Computed values

DFT (r2SCAN) run on CaNi2Ga2 (I4/mmm), neutral Ga vacancy, periodic cell with 25 atoms finished: mean radial displacement of the defect's first coordination shell (positive outward) = 0.034 Å, max. displacement of host atoms = 0.091 Å
DFT (r2SCAN) run on TiWPt2Si4 (P4/mmm), neutral Pt vacancy (next to 2 Pt, 8 Si and 4 W), periodic cell with 32 atoms finished: mean radial displacement of the defect's first coordination shell (positive outward) = -0.143 Å, max. displacement of host atoms = 0.319 Å